Calculated properties

Hg2S4SeZn3 [No. 8] was studied in RPBE, where its calculated largest Eg near the Fermi energy equals 0.665 eV and its calculated gap between the highest occupied and lowest unoccupied levels equals 0.665 eV.
Within PBEsol, a pyrite-type P2Si(001) slab (8.5 Å slab) (remark: doubtful) is found to have a work function of 5.04 eV.
CdMg2S4Zn [No. 156] was studied in PBE, where its elastic modulus C13 equals 38.91 GPa, its elastic modulus C33 equals 97.07 GPa and its elastic modulus C44 equals 17.51 GPa.
Within GFN1-xTB (tight binding), CSi3 [No. 10] is found to have a density of states within about 0.4 eV of the Fermi energy of 0.138 states/eV per atom.
Within PBE, the (11-20) surface of PbSnSb2 [P-6m2] (7.7 Å film) (remark: doubtful) is found to have a density of states within about 0.2 eV of the Fermi energy of 0.597 states/eV per atom.
Within PBE+D4, a (010) film of CdAs (about 8 Å thick, with P for the outermost As) is found to have an E_vac − E_CBM of 3.93 eV.
Within PBEsol, the (100) surface of Zr2N [P42/mnm] (13.4 Å film) is found to have a work function of 3.35 eV.
Within PBEsol, gold at the platinum position (Au_Pt) (next to 6 Cu and 6 Pt) in Al2Cu3Pt5 [No. 12] (1/15 substitution) is found to have a lattice parameter a of 4.837 Å, a cell length b of 13.94 Å, a c-axis lattice parameter of 4.433 Å, an average nearest-neighbor distance at the 12-coordinate dopant site of 2.717 Å and a volume change per atom of 0.602 %.
a MgSSeSn(11-20) slab [No. 160] (7.8 Å slab) was studied in vdW-DF2, where its calculated minimum vertical band gap equals 1.516 eV.
Neutral antisite aluminum on the arsenic sublattice (Al_As) (site 1 of 3) in Al2As3Ga2P [No. 6] (32-atom cell, chemical potentials of the pure elements) was studied in LDA (remark: doubtful: it includes the strain energy of another functional's geometry), where its formation energy equals 2.95 eV.
A neutral Si vacancy (5-fold site) in LaIrSi3 [I4mm] (25-atom cell, from the pure elements) was studied in PBE, where its formation energy equals 1.93 eV.
Ga2SSe [No. 31] was studied in rSCAN, where its average volume per atom equals 24.6 Å3/atom.
Within r2SCAN, nitrogen at the oxygen position (N_O) (site 6 of 7) in MoO12W3 [No. 8] (N doping level: 8.33%) is found to have a total spin moment ms of the cell of 1 Bohr magnetons.
N3W2Zr [No. 36] was studied in PBEsol, where its density of states within about 0.4 eV of the Fermi energy equals 0.293 states/eV per atom.
Mg3Zn2CdS3Se3 [Cm] was studied in PBE, where its electron effective mass m* equals 0.17 m0.
Within PBEsol, a rhombohedral NiSe(11-20) slab (19.7 Å slab) is found to have a mean nearest-neighbour distance of 2.330 Å, an extent of the slab's atomic coordinates along the surface normal of 18.26 Å and a shortest interatomic contact of 2.295 Å.
Within PW91, a Si2TiZr(010) slab [No. 26] (10.3 Å slab) is found to have a work function of 3.78 eV.
Within revPBE, C3Ge2Si4Sn [No. 44] is found to have a calculated band gap Eg of 0.00 eV.
A sheet of graphite (C) [P63/mmc] (5 layers) was studied in rev-vdW-DF2, where its mean nearest-neighbour distance equals 1.424 Å, its out-of-plane distance between the outermost atoms equals 13.26 Å and its mean layer spacing equals 3.316 Å.
an AlN2Sc(010) slab [No. 8] (5.1 Å slab) was studied in r2SCAN, where its calculated band gap Eg equals 2.38 eV.
AlInK2Te4 [No. 121] was studied in PBEsol, where its electron effective mass m* equals 0.31 m0.
a CoCu2(110) slab [No. 12] (7.1 Å slab) was studied in PBEsol, where its density of states within about 0.2 eV of the Fermi energy equals 0.945 states/eV per atom, its spin polarization ratio near the Fermi energy equals -66.90 % and its maximum site-projected spin moment equals 1.842 Bohr magnetons.
Within HSEsol, a Cd2SSe(11-20) slab [No. 156] (8.6 Å slab) is found to have a calculated band gap Eg of 2.54 eV.
Within PBE, a B2FeNi(100) slab [No. 31] (9.2 Å slab) (remark: doubtful) is found to have a work function of 5.08 eV.